crystal, symmetry, system, method, remark, result
adsorbate-free Mo (110) facet, -, "surface Mo atom (bonded to 10 Mo, and to F of the adsorbate; level with the adsorbate-free surface's top heavy atom; one of 8 alike) beside the adsorbed product of the step WF5* → WF4* + F* (earlier: WF6 dissociates at its bond to F), surface concentration Γ = 0.89 nm⁻²", r2SCAN on r2SCAN+rVV10 geometries, the product may have lower forms, "net Bader charge of the molybdenum atom in the ground state 0.25 e; final-state Bader charge of Mo, including the core-hole charge -0.17 e; spread of initial-state Mo 3d5/2 binding-energy shifts over like sites (maximum minus minimum) 0.18 eV"
(110) surface of tetragonal (P42/nmc) ZrO2, -, "indexed on the primitive cell, with water at a chemical potential of -1.5 eV from a free molecule's energy at 0 K, lowest termination found", r2SCAN+rVV10, this method missed its lab check, surface energy 1.59 J/m²
adsorbate-free Ru (0001) facet, -, "O atom (in ClMoO2; bonded to Mo, and to Ru of the surface; one of 2 alike) of the adsorbed product of the step MoO2Cl2 → MoO2Cl* + Cl*, surface concentration Γ = 0.99 nm⁻²", r2SCAN+rVV10, the product may have lower forms, bonded O–Mo distance 1.78 Å; bond length between adsorbate O and surface Ru 2.06 Å; vertical offset Δz from the highest non-H atom of the pre-adsorption surface 2.1 Å
the reaction Cu(acac)2* → Cu(acac)* + acac* on Al-terminated θ-CuAl2(001) precovered with 1.6 acac per nm², -, "1.83 nm² cell, acac: acetylacetonate", RPBE//rev-vdW-DF2, "the barrier may be far too high, as the path may not begin at the reactant's lowest pose; the saddle has no imaginary mode on a rigid slab; the surface itself rearranges; the clean surface's value is doubtful; it binds differently on the clean surface", "transition-state energy relative to that on the clean surface, both referenced to the gas phase 2.06 eV"
low-density a-InGaZnO4 model with ρ = 5.53 g·cm⁻³, -, "Ga atom (bonded to 4 O; 3.60 Å from the defect) at an O vacancy (charge +2; the missing O was bonded to 2 In and 2 Zn; nearest metals In at 2.0 Å, Zn at 2.5 Å, In at 2.6 Å, Zn at 3.1 Å and Zn at 3.3 Å)", LAK on r2SCAN geometries, such values missed their lab check; a learned potential made the glass; includes a lasting rearrangement of the glass, NQCC C_Q for Ga-71 17.8 MHz
pristine TiN (100) facet, -, "surface Ti atom (bonded to 5 N, and to C of the adsorbate; 0.1 Å above the adsorbate-free surface's top heavy atom) beside intact adsorbed W(CO)6, surface concentration Γ = 0.86 nm⁻²", PBEsol ΔSCF on r2SCAN+rVV10 geometries, "its lab check passed, but had no case like this", XPS chemical shift of Ti 2p3/2 from the substrate component -0.07 eV
amorphous Ga-Zn oxide (Ga:Zn = 5:1), -, "O atom (neighbours Ga at 1.86 Å (which has 4 O), Ga at 1.87 Å (4 O), Zn at 1.97 Å (4 O); 2.23 Å from the defect) at an O vacancy (charge +2; the missing O was bonded to 2 Ga and 1 Zn; nearest metals Ga at 2.0 Å, Zn at 2.4 Å, Ga at 2.9 Å, Ga at 3.0 Å and Ga at 3.1 Å)", HSE06 ΔSCF on r2SCAN geometries, "not checked against measurements; a learned potential made the glass; includes a lasting rearrangement of the glass; without the cell's charged background, about 0.2 eV higher per unit of positive charge", O 1s XPS binding energy shift vs. the mean over O atoms in the defect-free film 0.50 eV
amorphous SiO2 surface bearing 4.1 OH groups per nm², -, "reaction O-[C3H9Si]* + Hf(MeCp)2Me(OMe) → O-Hf(MeCp)2(OMe)* + [C3H9Si]Me (Hf(MeCp)2Me(OMe) = methoxo(methyl)bis(methylcyclopentadienyl)hafnium) at a full inhibitor layer of (dimethylamino)trimethylsilane (bound by SiMe3(NMe2) + H* → SiC3H9* + C2H7N; 2.8 per nm²), A = 1.45 nm² per cell", r2SCAN+rVV10, "not checked against measurements; from a constrained structure, not a true saddle; one patch of a glass that a learned potential made; the slab has a lower form", energy of the transition state with respect to the separated reactants 3.06 eV; energy barrier with respect to the adsorbed state 3.76 eV
"atomic H adsorbed on GaN(10-10), with one NH2 on each top Ga and one H on each top N", -, at an adsorbate coverage of 1.01 per square nanometre, r2SCAN+rVV10, "a self-trapped state could be lower; the gap nearly closes, so it's sensitive to the cell and method", "ΔEc,nl on adsorption (nonlocal dispersion term) -0.07 eV; change in zero-point energy upon adsorption 0.34 eV; highest harmonic ν̃ of the adsorbate 3230 cm^-1"
bare W(110), -, "reaction AlMe2(OiPr) → AlC4H10O* + CH3* (AlMe2(OiPr) = isopropoxodimethylaluminium) at a full inhibitor layer of butanethiol (bound by BuSH → C4H9* + S* + ½ H2; 2.7 per nm²), 1.48 nm² cell", r2SCAN+rVV10, "not checked against measurements; the inhibitors move aside, over an unknown barrier; the top may be a constrained point on the way into the layer", "energy of the transition state with respect to the separated reactants -0.11 eV; inhibitor-induced shift in transition-state energy (inhibited minus uninhibited surface, each at its best site) 2.87 eV"
amorphous In-Ga-Zn oxide (In:Ga:Zn = 1:3:6), -, "O atom (bonded to 1 In, 1 Ga and 1 Zn; 3.46 Å from the defect) at an O vacancy (charge +2; the missing O was bonded to 1 In, 2 Ga and 1 Zn; nearest metals Zn at 2.3 Å, In at 2.6 Å, Ga at 2.8 Å, Ga at 2.9 Å and Ga at 3.1 Å)", LAK on r2SCAN geometries, such values missed their lab check; a learned potential made the glass, ¹⁷O QCC (C_Q) 6.26 MHz
aqueous reaction H3PO4 + H10N6OSi4 (SMILES O[Si]12N[SiH]3N[SiH](N[SiH](N3)N1)N2) → H13N6O5PSi4 (SMILES N[SiH]1N[SiH]2N[SiH](N1)N[Si](O)(OP(=O)(O)O)N2), -, "non-ionized species at 1 mol·L⁻¹ in pure water, solvent not modeled explicitly", ωB97M-V/C-PCM//B3LYP-D4, checked against only a few measurements, Gibbs free energy change for the reaction at 25 °C -120.8 kJ/mol
the reactant complex of the gas-phase reaction SiCl3(CH2CH2CH3) + Si(O)(OSiH3)3 → SiCl3(CH2CHCH3) + Si(OH)(OSiH3)3, -, "doublet; second reactant: a molecular model of a non-bridging oxygen, which is an Si-O radical; surface modeled: silica", PBE0-D3(BJ)//ωB97X-D3(BJ), not checked against measurements, relative enthalpy ΔH at 298 K (isolated reactants taken as zero) -26.2 kJ/mol
monoclinic HfO2, P21/c, "Nb on Hf's site next to interstitial N, charge 0, at a 3-fold site of O, C1 symmetry, local vibrational mode: the only one, mainly a stretch of O-N", r2SCAN meta-GGA, "its lab check passed, but had no case like this; the structure may be metastable in r2SCAN", isotopic shift in harmonic frequency on replacing the defect's ¹⁴N with ¹⁵N -17.3 cm^-1; Δω_harm (¹⁶O → ¹⁸O at an O site 1.47 Å from the defect N) -19.9 cm^-1
loss of O⁻ from SbO(OH)2 on gas-phase electron attachment to leave neutral Sb(OH)2, -, -, r2SCAN-D4//ωB97X-D3(BJ), not checked against measurements, minimum energy thermochemically required for the reaction at 0 K 1.93 eV
clean β-Si3N4(0001) surface, -, "band of the scissor of CH2 bonded to C and N (mixed with the umbrella of CH3 bonded to N; the lower in wavenumber of 2 such; one mode per cell) at the reacting site after the step Hf(NEtMe)4 → Hf(NEtMe)3* + NEtMe*, in-plane cell area of 1.5 nm²", GGA-PBEsol, "not checked against measurements; the product may have lower forms; rough, from few k-points", "IIR per cell (in-plane, x + y) 0.7 km/mol"
P at the Σ5 (210)[001] symmetric tilt grain boundary in fcc Rh, -, "interstitial, 6.19 solute atoms per nm²", r2SCAN + Landauer transport, this method missed its lab check on pure metals' clean boundaries; may not be converged, solute-induced increase in specific grain boundary resistance 0.209 fΩ m²; area-normalized resistance 0.518 fΩ m²; average reflection probability R 54.9 %; area-normalized Landauer conductance 1.061 ×10¹⁵ S/m²
the gas-phase dissociation MgCl(NH2)⁺ → Mg(NH2) + Cl⁺, -, -, ωB97M-V//ωB97X-D3(BJ), not checked against measurements, dissociation energy at 0 K 8.96 eV
boron at the Σ5 (001) twist grain boundary in face-centered cubic iridium, -, "most stable interstitial segregation site, A = 0.74 nm² per solute atom", r2SCAN meta-GGA, this method missed its lab check, ΔE_seg from a bulk Ir interstitial site (negative = attractive) -1.37 eV
Li2AuGa, F-43m, r2SCAN structure, GGA-PBEsol, -, G/A (ballistic) across (001) 0.848 ×10¹⁵ S/m²; G/A (ballistic) across (110) 0.824 ×10¹⁵ S/m²; G/A (ballistic) across (111) 0.838 ×10¹⁵ S/m²
reaction Ru(dmbd)* → Ru(CH3C(CH2)C(CH2)CH2)* + H* on Ru/Si-terminated CsCl-type RuSi(110), -, "dmbd: 2,3-dimethylbutadiene", rev-vdW-DF2, "the barrier may be too low, as DFT didn't follow the whole path", d(C–H) at the transition state for the bond being cleaved 1.48 Å; magnitude of the TS imaginary frequency with the slab atoms held fixed 879 cm^-1; net atomic Bader charges summed over the adsorbate in the transition state 0.00 e; ZPVE correction to the forward barrier height -0.14 eV
hafnon (HfSiO4), -, "migration of the N interstitial, path: the lowest for long-range travel along one line, charge -3", HSE06 hybrid DFT, a rival form or path lies close; not checked against measurements, "lowest principal component of the activation elastic dipole tensor, transition state minus the orientation average of the ground state (positive if the crystal expands) -11.7 eV; middle principal value of the elastic dipole difference between the transition state and the orientational average of the ground state, positive for expansion -8.3 eV; highest principal value of the activation elastic dipole tensor (saddle point minus orientation-averaged ground state, positive for expansion) 0.4 eV"
C2 dissociation (C2* → 2 C*) over Co(0001), -, -, rev-vdW-DF2, -, transition-state C–C bond length for the bond being broken 1.90 Å; magnitude of the TS imaginary frequency with the slab atoms held fixed 464 cm^-1; net atomic Bader charges summed over the adsorbate in the transition state -1.05 e; ZPVE correction to the forward barrier height -0.06 eV
pseudomorphic Au on clean TiC(100), -, -, RPBE, the same calculation in r2SCAN+rVV10 missed its lab check on wetting, "ΔE per atom for adding monolayer 1 from unstrained bulk metal (< 0 for wetting) 0.37 eV; per-atom energy of added monolayer 2 with the unstrained bulk metal as zero -0.44 eV; per-atom energy of added monolayer 3 with the unstrained bulk metal as zero 0.06 eV; difference in surface energy between the 1 ML-covered and clean substrate, film atoms referenced to the bulk metal 0.64 J/m^2; average energy per atom to desorb the whole first monolayer as free atoms 2.08 eV"